At the PBEsol level, Pd (001) (3.9 Å slab) shows a workfunction of 5.23 eV. In experiments on Pd (fcc (A1), Fm-3m), the work function is 4.99 eV.